Compound, Case, Method, Remark, Result
gaseous MoHCp2F, -, ωB97X-D3(BJ), -, dipole moment μ 3.68 D
single gas-phase pair of neutral Zr and Ba atoms, "lowest electronic state found, positive if the Ba end is positive", scalar-relativistic r²SCAN, -, μ(R = 2.4 Å) 4.17 D; μ(R = 2.6 Å) 4.08 D
gaseous NiPr, name: isopropylnitrene, ωB97M-V without VV10//ωB97X-D3(BJ), -, μ 2.26 D
gaseous GeH2(SMe2), name: (dimethyl sulfide)dihydridogermanium, ωB97M-V without VV10//ωB97X-D3(BJ), -, μ 4.27 D
gaseous Hf(N(CH3)2)3(SiH3), -, ωB97X-D3(BJ), -, dipole moment μ 3.85 D
single gas-phase pair of neutral Ca and Hg atoms, "lowest electronic state found, positive if the Hg end is positive", scalar-relativistic r²SCAN, -, μ(R = 2.2 Å) -1.78 D; μ(R = 2.4 Å) -2.07 D; μ(R = 2.6 Å) 1.35 D; μ(R = 2.8 Å) 1.00 D; μ(R = 3 Å) 0.69 D; μ(R = 3.25 Å) 0.37 D
gaseous BCl2(NCO), -, PBE0-D3(BJ), -, electric dipole moment 0.10 D; HOMO level -9.10 eV; calculated energy difference between the LUMO and the HOMO 7.19 eV; E_ZPE 54.2 kJ mol⁻¹; entropy at 298 K and standard pressure 339 J/(mol K); harmonic vibrational frequency of the most intense IR band 2405 cm^-1
gaseous MoCl(CO)5, name: pentacarbonylchloromolybdenum, ωB97M-V without VV10//ωB97X-D3(BJ), -, μ 3.19 D
single gas-phase pair of neutral Mg and Nb atoms, "lowest electronic state found, positive if the Nb end is positive", scalar-relativistic r²SCAN, -, μ(R = 0.2 Å) -0.68 D; μ(R = 0.25 Å) 1.38 D; μ(R = 0.3 Å) 1.94 D; μ(R = 0.35 Å) 2.93 D; μ(R = 0.4 Å) 4.01 D; μ(R = 0.45 Å) -2.12 D
gaseous Ge(NMe2)(OH)3, -, PBE0-D3(BJ), -, electric dipole moment 0.94 D; HOMO level -6.65 eV; calculated energy difference between the LUMO and the HOMO 6.06 eV; E_ZPE 326.1 kJ mol⁻¹; entropy at 298 K and standard pressure 426 J/(mol K); harmonic vibrational frequency of the most intense IR band 710 cm^-1
gaseous LuI3, name: lutetium triiodide, ωB97M-V without VV10//ωB97X-D3(BJ), -, μ 0.01 D
single gas-phase pair of neutral S and Ca atoms, "lowest electronic state found, positive if the Ca end is positive", scalar-relativistic r²SCAN, -, μ(R = 1.6 Å) 3.84 D; μ(R = 1.8 Å) 6.60 D; μ(R = 2 Å) 8.46 D
an isolated pair of neutral Cl and Ba atoms, "lowest electronic state found, positive if the Ba end is positive", scalar-relativistic r²SCAN, -, μ(R = 0.6 Å) -1.61 D; μ(R = 0.7 Å) 0.73 D; μ(R = 0.8 Å) 2.18 D; μ(R = 0.9 Å) 1.42 D; μ(R = 1 Å) 1.17 D; μ(R = 1.1 Å) 2.73 D
an isolated pair of neutral Ge and Cd atoms, "lowest electronic state found, positive if the Cd end is positive", scalar-relativistic r²SCAN, the basis may hold a barely bound electron too tightly, μ(R = 0.35 Å) -0.03 D
an isolated pair of neutral P and Sc atoms, "lowest electronic state found, positive if the Sc end is positive", scalar-relativistic r²SCAN, -, μ(R = 1.6 Å) 2.50 D; μ(R = 1.8 Å) 5.28 D; μ(R = 2 Å) 6.44 D
gaseous CoCl2(NMe3), -, PBE0-D3(BJ), -, electric dipole moment 6.36 D; HOMO level -7.48 eV; calculated energy difference between the LUMO and the HOMO 5.06 eV; E_ZPE 330.1 kJ mol⁻¹; entropy at 298 K and standard pressure 437 J/(mol K); harmonic vibrational frequency of the most intense IR band 3028 cm^-1
gaseous GeS, name: germanium monosulfide, ωB97M-V without VV10//ωB97X-D3(BJ), -, μ 2.37 D
single gas-phase pair of neutral Nb and La atoms, "lowest electronic state found, positive if the La end is positive", scalar-relativistic r²SCAN, -, μ(R = 0.35 Å) -0.27 D; μ(R = 0.4 Å) -4.20 D; μ(R = 0.45 Å) -3.30 D; μ(R = 0.5 Å) -2.10 D; μ(R = 0.6 Å) -1.88 D; μ(R = 0.7 Å) -1.32 D
gaseous (CF3)2CHOH, name: hexafluoroisopropanol, ωB97M-V without VV10//ωB97X-D3(BJ), -, μ 0.54 D; orientationally averaged static electronic polarizability 7.17 Å³
single gas-phase pair of neutral Zr and Os atoms, "lowest electronic state found, positive if the Os end is positive", scalar-relativistic r²SCAN, -, μ(R = 1.4 Å) -3.27 D; μ(R = 1.5 Å) -3.42 D; μ(R = 1.6 Å) -3.73 D; μ(R = 1.8 Å) -3.91 D; μ(R = 2 Å) -4.26 D
gaseous GaMe3(NHMe2), name: (dimethylamine)trimethylgallium, ωB97M-V without VV10//ωB97X-D3(BJ), -, μ 4.30 D
single gas-phase pair of neutral Hf and Re atoms, "lowest electronic state found, positive if the Re end is positive", scalar-relativistic r²SCAN, -, μ(R = 1.6 Å) -2.06 D; μ(R = 1.8 Å) -1.52 D; μ(R = 2 Å) -1.95 D
gaseous Ni(CO)3(NCMe), name: (acetonitrile)tricarbonylnickel, ωB97M-V without VV10//ωB97X-D3(BJ), -, μ 6.92 D
gaseous Si(NHEt)(NMe2)3, -, PBE0-D3(BJ), -, electric dipole moment 0.36 D; HOMO level -5.85 eV; calculated energy difference between the LUMO and the HOMO 5.60 eV; E_ZPE 873.6 kJ mol⁻¹; entropy at 298 K and standard pressure 573 J/(mol K); harmonic vibrational frequency of the most intense IR band 2974 cm^-1